Simulation summary

cubic Al₃BN₄ (space group P4̄3m) was studied in r²SCAN+D3(BJ), where its formation energy equals -1.33 eV/atom.
Within PBEsol, NaScMn4As4 (space group C2/m) is found to have a formation energy of -0.38 eV/atom.
trigonal InScN₂ (space group P3m1) was studied in PET-MAD-S 1.6 (machine-learned potential), where its formation energy equals -1.02 eV/atom.
monoclinic Sn₃GeO₄ (space group Cm) was studied in r²SCAN+rVV10 (remark: doubtful: it includes the strain energy of another functional's geometry), where its formation energy equals -1.24 eV/atom.
Within PBE, monoclinic Pb₂ZnS₂Se (space group Cm) (remark: doubtful: the cell's symmetry or starting geometry may have kept it from a lower structure) is found to have a formation energy of -0.48 eV/atom.
Within PET-OMAD-S (machine-learned potential), HfTi (space group R-3m) is found to have a formation energy of 0.10 eV/atom.
Within r²SCAN+D3(BJ), trigonal TaMoS₃Se (space group P3m1) is found to have a formation energy of -1.07 eV/atom.
Within LDA, monoclinic Ga₅AlP₆ (space group Pm) (remark: doubtful: it includes the strain energy of another functional's geometry) is found to have a formation energy of -0.42 eV/atom.
TiMoH (space group Cm) was studied in LDA, where its formation energy equals -0.30 eV/atom.
Within PET-OMat-S (machine-learned potential), NiCu3 (space group I4/mmm) is found to have a formation energy of 0.01 eV/atom.
monoclinic Mo₄S₃Te₅ (space group Cm) was studied in optB88-vdW (remark: doubtful: it includes the strain energy of another functional's geometry), where its formation energy equals -0.48 eV/atom.
hexagonal NbAl₅ (space group P6₃22) was studied in PBE, where its formation energy equals -0.21 eV/atom.
rhombohedral Ca₂Hg₃Si (space group R3̄m) was studied in PET-OMAD-S (machine-learned potential), where its formation energy equals -0.34 eV/atom.
SnGe2Si5 (space group R3m) was studied in LDA, where its formation energy equals 0.08 eV/atom.
orthorhombic TlIn (space group Imma) was studied in LDA, where its formation energy equals 0.02 eV/atom.
Within r2SCAN, tetragonal CaFe₂P₂ (space group I4/mmm) is found to have a formation energy of -0.73 eV/atom.
Within PBEsol, monoclinic ThHf₂O₆ (space group C2/m) (remark: doubtful: two programs disagree under PBEsol) is found to have a formation energy of -3.63 eV/atom.
orthorhombic PbCdTe₂ (space group Imma) was studied in PBEsol, where its formation energy equals -0.30 eV/atom.
monoclinic Pb₄S₂SeTe (space group C2/m) was studied in MACE-MPA-0 (machine-learned potential), where its formation energy equals -0.51 eV/atom.
TiW3Al2C2 (space group P-3m1) (P-3m1 order with 17% unlike pairs) was studied in AM05 (remark: doubtful: it includes the strain energy of another functional's geometry), where its formation energy equals -0.27 eV/atom.
Within PBEsol, hexagonal LaCu₂ (space group P6/mmm) is found to have a formation energy of -0.17 eV/atom.
Within PBE, hexagonal Pr₂NiAs₂ (space group P6₃/mmc) is found to have a formation energy of -1.20 eV/atom.
Within r²SCAN+rVV10, orthorhombic Ti₂TaMoSe₈ (space group Pmm2) (remark: doubtful: it includes the strain energy of another functional's geometry) is found to have a formation energy of -0.99 eV/atom.
trigonal Al₄Se₃S (space group P3m1) was studied in LDA, where its formation energy equals -0.78 eV/atom.